| compound | case | method | mean 2D Young's modulus [N/m] | maximum site-projected spin moment [μ_B] |
|---|---|---|---|---|
| nickel bromide | sheet | DFT-PBEsol | 48.66 | 1.374 |